Simulation summary

compound & space group & case & functional & result \\
\hline
Nb8Co & I4/mmm & (100) surface, 4.8 Å film & DFT (PBEsol) & mean NN distance 2.650 Å; film thickness (nucleus to nucleus) 2.800 Å; separation of the closest pair of atoms 2.591 Å \\
SnBaO3 & R-3 & (11-20)-oriented surface, t_film = 5.7 Å & hybrid DFT (HSE06) & mean NN distance 2.101 Å; film thickness (nucleus to nucleus) 5.047 Å; separation of the closest pair of atoms 1.945 Å \\
CaNiGa2 & Cmcm & (110) surface, 7.4 Å film & DFT (r2SCAN) & mean NN distance 2.486 Å; film thickness (nucleus to nucleus) 5.542 Å; separation of the closest pair of atoms 2.333 Å \\
V5Nb3 & Cmmm & (100)-oriented surface, t_film = 7.8 Å & DFT (r2SCAN) & mean NN distance 2.469 Å; film thickness (nucleus to nucleus) 6.254 Å; separation of the closest pair of atoms 2.262 Å \\
Cu3InO2 & Cmce & (110)-oriented surface, t_film = 6.9 Å & DFT (PBEsol) & mean NN distance 1.932 Å; film thickness (nucleus to nucleus) 4.764 Å; separation of the closest pair of atoms 1.836 Å \\
Mg2Pd4Sn3 & - & (001) film, about 9 Å thick ({0001} on the underlying hexagonal axes), with Pb for the outermost Sn & DFT (PBEsol) & mean NN distance 2.747 Å; thickness excluding van der Waals radii 7.852 Å; nearest-neighbour distance from a substitution site to the rest of the slab 2.919 Å \\
Ag4Mg2Sr & I4/mmm & (100)-oriented surface, t_film = 10.7 Å & DFT (r2SCAN) & mean NN distance 2.838 Å; film thickness (nucleus to nucleus) 9.807 Å; separation of the closest pair of atoms 2.735 Å \\
ZnAg6Ca2 & P-3m1 & (10-10)-oriented surface, t_film = 10.1 Å & DFT (r2SCAN) & mean NN distance 2.741 Å; film thickness (nucleus to nucleus) 8.507 Å; separation of the closest pair of atoms 2.574 Å \\
Al3Nb5 & I4/mcm & (101)-oriented surface, t_film = 4.5 Å & DFT (r2SCAN) & mean NN distance 2.650 Å; film thickness (nucleus to nucleus) 3.087 Å; separation of the closest pair of atoms 2.431 Å \\
NiSr2Ge2 & C2/m & (010)-oriented surface, t_film = 6.4 Å & DFT (r2SCAN) & mean NN distance 2.641 Å; film thickness (nucleus to nucleus) 4.611 Å; separation of the closest pair of atoms 2.281 Å \\
SnSTe & Imma & (110)-oriented surface, t_film = 11.1 Å & DFT (PBEsol) & mean NN distance 2.637 Å; film thickness (nucleus to nucleus) 9.217 Å; separation of the closest pair of atoms 2.496 Å \\
GaZn2Ca3 & P-3m1 & (10-10)-oriented surface, t_film = 13.3 Å & DFT (PBEsol) & mean NN distance 3.035 Å; film thickness (nucleus to nucleus) 11.90 Å; separation of the closest pair of atoms 2.912 Å \\
IrSr2O3 & Immm & (100)-oriented surface, t_film = 7.3 Å & DFT (r2SCAN) & mean NN distance 2.128 Å; film thickness (nucleus to nucleus) 5.307 Å; separation of the closest pair of atoms 1.914 Å \\
SnBr2 & P6_3/m & (10-11)-oriented surface, t_film = 8.1 Å & DFT (r2SCAN) & mean NN distance 2.706 Å; film thickness (nucleus to nucleus) 8.160 Å; separation of the closest pair of atoms 2.624 Å \\
IrLaMgGe2 & - & (100)-oriented slab, thickness ≈ 12 Å, Y substituted for the outermost La & DFT (PBEsol) & mean NN distance 2.616 Å; thickness excluding van der Waals radii 10.90 Å; nearest-neighbour distance from a substitution site to the rest of the slab 3.002 Å \\
Cu2LaSrAs2 & P-3m1 & (11-20)-oriented surface, t_film = 6.2 Å & DFT (r2SCAN) & mean NN distance 2.630 Å; film thickness (nucleus to nucleus) 4.353 Å; separation of the closest pair of atoms 2.371 Å \\